Calculated properties

[DFT-LDA] BiSbTe2 [No. 156], neutral native Sb interstitial, 36 atoms/cell: computed HOMO-LUMO energy gap ΔE_HL = 0.000 eV